Formula  Space group  experiment  Method  Result
Sc2Al  No. 194  -  r2SCAN, quasi-harmonic to first order  direction-averaged linear expansion coefficient αL(300 K) computed with the r2SCAN functional 10.7 ×10⁻⁶ K⁻¹; average linear thermal expansion coefficient from 300 to 1000 K calculated with r2SCAN 11.3 ×10⁻⁶ K⁻¹; average Grüneisen parameter at 300 K (r2SCAN) 1.25; αV BT (300 K, r²SCAN) 2.30 MPa/K
Y4Ni3Zn  Pmm2  -  r2SCAN, quasi-harmonic to first order  direction-averaged linear expansion coefficient αL(300 K) computed with the r2SCAN functional 12.12 ×10⁻⁶ K⁻¹; average linear thermal expansion coefficient from 300 to 1000 K calculated with r2SCAN 12.6 ×10⁻⁶ K⁻¹; average Grüneisen parameter at 300 K (r2SCAN) 1.35; αV BT (300 K, r²SCAN) 2.65 MPa/K
LiAlSe2  No. 122  -  r2SCAN+rVV10, quasi-harmonic to first order  direction-averaged linear expansion coefficient αL(300 K) computed with the r2SCAN functional 10.1 ×10⁻⁶ K⁻¹; average Grüneisen parameter at 300 K (r2SCAN) 0.78; αV BT (300 K, r²SCAN) 1.24 MPa/K; linear thermal expansion coefficient along the a axis at 300 K (r2SCAN) 18.8 ×10⁻⁶ K⁻¹; r2SCAN b-axis CTE at 300 K 18.8 ×10⁻⁶ K⁻¹; coefficient of linear thermal expansion parallel to c at 300 K from DFT with the r2SCAN functional -7.3 ×10⁻⁶ K⁻¹
Lu2IrGe2  No. 12  -  r2SCAN, quasi-harmonic to first order  direction-averaged linear expansion coefficient αL(300 K) computed with the r2SCAN functional 9.7 ×10⁻⁶ K⁻¹; average linear thermal expansion coefficient from 300 to 1000 K calculated with r2SCAN 10.0 ×10⁻⁶ K⁻¹; average Grüneisen parameter at 300 K (r2SCAN) 1.57; αV BT (300 K, r²SCAN) 3.24 MPa/K
ScNiBC  P4/nmm  -  r2SCAN, quasi-harmonic to first order  direction-averaged linear expansion coefficient αL(300 K) computed with the r2SCAN functional 7.4 ×10⁻⁶ K⁻¹; average linear thermal expansion coefficient from 300 to 1000 K calculated with r2SCAN 8.9 ×10⁻⁶ K⁻¹; average Grüneisen parameter at 300 K (r2SCAN) 1.40; αV BT (300 K, r²SCAN) 4.03 MPa/K
Mg2Co5B4  No. 69  -  r2SCAN, quasi-harmonic to first order  direction-averaged linear expansion coefficient αL(300 K) computed with the r2SCAN functional 6.9 ×10⁻⁶ K⁻¹; average linear thermal expansion coefficient from 300 to 1000 K calculated with r2SCAN 8.3 ×10⁻⁶ K⁻¹; average Grüneisen parameter at 300 K (r2SCAN) 1.14; αV BT (300 K, r²SCAN) 3.66 MPa/K
Rh4Zn3Ge  P4/mmm  -  r2SCAN, quasi-harmonic to first order  direction-averaged linear expansion coefficient αL(300 K) computed with the r2SCAN functional 10.9 ×10⁻⁶ K⁻¹; average linear thermal expansion coefficient from 300 to 1000 K calculated with r2SCAN 11.4 ×10⁻⁶ K⁻¹; average Grüneisen parameter at 300 K (r2SCAN) 2.22; αV BT (300 K, r²SCAN) 6.54 MPa/K
theta-TaN  P-6m2  TaN (phase not stated): linear thermal expansion coefficient = 3.6 10⁻⁶/K (300 to 973 K)  r2SCAN, quasi-harmonic to first order  direction-averaged linear expansion coefficient αL(300 K) computed with the r2SCAN functional 4.2 ×10⁻⁶ K⁻¹; average linear thermal expansion coefficient from 300 to 1000 K calculated with r2SCAN 5.24 ×10⁻⁶ K⁻¹; average Grüneisen parameter at 300 K (r2SCAN) 1.57; αV BT (300 K, r²SCAN) 4.49 MPa/K
YCoNi  Imma  -  r2SCAN, quasi-harmonic to first order  direction-averaged linear expansion coefficient αL(300 K) computed with the r2SCAN functional 12.8 ×10⁻⁶ K⁻¹; average linear thermal expansion coefficient from 300 to 1000 K calculated with r2SCAN 13.4 ×10⁻⁶ K⁻¹; average Grüneisen parameter at 300 K (r2SCAN) 1.58; αV BT (300 K, r²SCAN) 4.13 MPa/K
A15 Mo3Sn  No. 223  -  r2SCAN, quasi-harmonic to first order  direction-averaged linear expansion coefficient αL(300 K) computed with the r2SCAN functional 6.6 ×10⁻⁶ K⁻¹; average linear thermal expansion coefficient from 300 to 1000 K calculated with r2SCAN 7.0 ×10⁻⁶ K⁻¹; average Grüneisen parameter at 300 K (r2SCAN) 1.90; αV BT (300 K, r²SCAN) 4.51 MPa/K
LiNi4Zn8  No. 139  -  r2SCAN, quasi-harmonic to first order  direction-averaged linear expansion coefficient αL(300 K) computed with the r2SCAN functional 14.2 ×10⁻⁶ K⁻¹; average linear thermal expansion coefficient from 300 to 1000 K calculated with r2SCAN 14.9 ×10⁻⁶ K⁻¹; average Grüneisen parameter at 300 K (r2SCAN) 1.51; αV BT (300 K, r²SCAN) 4.41 MPa/K
LaTi4Se8  No. 5  -  r2SCAN, quasi-harmonic to first order  direction-averaged linear expansion coefficient αL(300 K) computed with the r2SCAN functional 8.5 ×10⁻⁶ K⁻¹; average linear thermal expansion coefficient from 300 to 1000 K calculated with r2SCAN 8.8 ×10⁻⁶ K⁻¹; average Grüneisen parameter at 300 K (r2SCAN) 0.731; αV BT (300 K, r²SCAN) 1.15 MPa/K